FeSi2 (P4/mmm), (101) surface, 4.8 Å film / r²SCAN / mean NN distance: 2.289 Å / extent of the slab's atomic coordinates along the surface normal: 2.546 Å / min. internuclear distance: 2.288 Å
Pd6ZnZr (P4/mmm) / r2SCAN-L / mean density of states in a window of roughly ±0.4 eV centred on EF: 0.606 states/eV per atom
As2O3 (arsenic(III) oxide) (P21) / HSE12 / calculated E_gap: 5.0 eV; vs experiment: As2O3 (phase not stated): band gap = 4.0 eV
Co7Pt (Fm-3m) / PET-OMat-S (machine-learned potential) / formation enthalpy: 0.0 eV/atom
L10 IrNb, Cd on the Ir site (CdIr), 1 in 16 / TM (remark: doubtful: it includes the strain energy of another functional's geometry) / substitutional energy: 1.5 eV
Cd3SeTe4Zn2 (Imm2) / GGA-PBEsol (remark: without LO-TO splitting) / highest Γ-point phonon frequency: 191 cm-1
Ni2YZn (Pmma) / r²SCAN / formation enthalpy: -0.4 eV/atom
Ca3Ni2Ga3 (C2/m), (010) surface, 10.2 Å film / r2SCAN+rVV10 / calculated E_gap: 0.0 eV
Ni6PdPt2 (P42/mnm) / EAM (force field) / elastic modulus C44: 89.51 GPa / νH: 0.357 / longitudinal sound velocity vl (polycrystalline): 4.631 km/s / aggregate shear-wave velocity VS: 2.184 km/s / Debye temperature (elastic): 320.0 K
C2Fe7In (Fm-3m) / HSE / net magnetization: 2.0 Bohr magnetons per atom
Fe6NiPt (P4/mmm) / SCAN / net magnetization: 2.3 Bohr magnetons per atom
Cu4RuY5 (P4/mmm) / r²SCAN / mean density of states in a window of roughly ±0.2 eV centred on EF: 0.603 states/eV per atom
BaCaZn (P4/nmm), (110) slab, 10.9 Å film / HSE12s (remark: doubtful: it includes the strain energy of another functional's geometry) / surface formation energy: 0.4 J/m^2
Au8CuIn2 (Immm), neutral In-on-Au antisite (InAu) (12-fold site), 33-atom cell, from the pure elements / r2SCAN+SOC (remark: doubtful: it includes the strain energy of another functional's geometry) / defect formation enthalpy ΔHf: -0.2 eV
Nb6Ta (I4/mmm), neutral missing Ta atom (VTa), 35-atom cell, Ta-rich / r2SCAN+SOC / defect formation enthalpy ΔHf: 2.9 eV
Bi3S6Sc (R-3) / GGA-PBEsol / bulk modulus B: 59 GPa